Calculated properties

We ran PBEsol on the Mg-Au compound MgAu3 (I4/mmm) and found that its resistivity times mean free path, ρλ (in the basal plane) is 10.20 10⁻¹⁶ Ω m² and its resistivity times mean free path, ρλ (along c) is 8.474 10⁻¹⁶ Ω m².

We ran r²SCAN+rVV10 on In2GeSb2Te7 (P-3m1) and found that its computed band gap is 0.00 eV.

We ran r²SCAN-L on BaSrCaWO6 (Cm) and found that its volume is 14.4 Å³ per atom.

When the Y-Pt-Sn compound YPt2Sn (Fm-3m) is calculated with PBEsol, the energy of formation is -0.89 eV per atom.

We ran HSE06+D3 on CdI2-type vanadium(II) iodide (uniaxially strained by -3% along [1-100]) (remark: without LO-TO splitting) and found that its top optical phonon is 218 cm⁻¹.

We ran r²SCAN+rVV10 on lithium iron lead oxide (LiFePb2O6) (R3) and found that its energy of formation is -1.36 eV per atom.

When Ba2Zn (Amm2) is calculated with r2SCAN, the density of states within about 0.2 eV of the Fermi level is 0.893 states/eV per atom, the mean Fermi velocity is 3.320 10⁵ m/s, the Drude plasma energy (mean over directions) is 2.490 eV and the resistivity times mean free path, ρλ (mean over directions) is 29.13 10⁻¹⁶ Ω m².

When Ta4Nb4MnFe (Cmmm) is calculated with PBEsol, the volume is 16.0 Å³ per atom.

When CoMoN2 (P63mc) is calculated with PBEsol, the density of states within about 0.2 eV of the Fermi level is 0.623 states/eV per atom, the spin polarisation near the Fermi level is -40.48 % and the largest spin moment on one atom is 0.727 μB.

We ran vdW-DF2 on titanium niobium telluride (Ti2NbTe2) (I4/mmm) and found that its lowest optical phonon at the zone centre (negative if imaginary) is 47.51 cm⁻¹.

When titanium tantalum vanadium nitride (TiTa3V2N6) (R32) is calculated with r2SCAN, the density is 11.00 g/cm³, the mean distance to the nearest neighbour is 2.125 Å, the lattice constant a is 5.025 Å, the lattice constant c is 16.08 Å and the mean distance from the V site to its 6 nearest neighbours is 2.111 Å.

When titanium niobium antimonide (TiNb5Sb2) (P-4m2) is calculated with r2SCAN, the density is 8.583 g/cm³, the mean distance to the nearest neighbour is 2.704 Å, the lattice constant a is 5.277 Å, the lattice constant c is 5.252 Å and the mean distance from the Nb site to its 14 nearest neighbours is 3.061 Å.

We ran PET-MAD-S 1.6 (machine-learned potential) on HfTi2Te3H6 (Cm) and found that its transverse speed of sound in a polycrystal is 2.208 km/s and its elastic Debye temperature is 311.5 K.

When TaTi3Si4 (Pm) is calculated with SevenNet-l3i5 (machine-learned potential), the volume is 15.0 Å³ per atom.

We ran r2SCAN on B4PAsSb2 (I-42m) (+1.5% (001) biaxial strain) and found that its energy relative to the unstrained cell is 5.613 meV/atom and its mean in-plane stress, positive in tension is 3.884 GPa.

When Ga4PAs2Sb (P-42m) is calculated with HSE06 (remark: doubtful: it includes the strain energy of another functional's geometry), the energy of formation is -0.38 eV per atom.

We ran PET-MAD-S 1.6 (machine-learned potential) on Ge2Si (P-3m1) (-0.75% (0001) biaxial strain) and found that its volume is 21.6 Å³ per atom.

When antimony sesquioxide (P2_1/c) is calculated with PET-OMat-S+D3(BJ) (machine-learned potential), the lowest optical phonon at the zone centre (negative if imaginary) is 30.54 cm⁻¹.

We ran EAM (force field) on L12 TiAl3 (Pm-3m) (+1% biaxial strain in the (001) plane, other dimensions held) and found that its lowest optical phonon at the zone centre (negative if imaginary) is 216.3 cm⁻¹.

When zinc monosulfide (I4/m) is calculated with HSE06, the computed band gap is 3.36 eV. In the lab, ZnS (β, F-43m) shows a band gap of 3.6 eV (0 K).

We ran PET-OMAD-S (machine-learned potential) on lanthanum bismuth telluride (La3Bi2Te) (Immm) and found that its volume is 34.8 Å³ per atom.

When InAl4SbAs4 (Imm2) (+1.5% (001) biaxial strain) is calculated with AM05, the volume is 25.6 Å³ per atom.

We ran PBEsol on the Y-Au-In compound YAuIn5 (P4/mmm) and found that its density of states within about 0.2 eV of the Fermi level is 0.420 states/eV per atom, its shear modulus (Hill average) is 16.51 GPa, its Young's modulus (Hill average) is 45.76 GPa, its elastic constant C11 is 99.54 GPa, its elastic constant C12 is 37.64 GPa and its elastic constant C13 is 61.02 GPa.

We ran PET-OMat-S (machine-learned potential) on Sr2Mg2PdPtSi4 (C222) (+0.75% (100) biaxial strain) and found that its energy relative to the unstrained cell is 1.010 meV/atom and its mean in-plane stress, positive in tension is 1.111 GPa.